Calculated properties

RuNiTeO₆ in P3̄1c, trigonal by r2SCAN+U => spin polarization at EF 100 %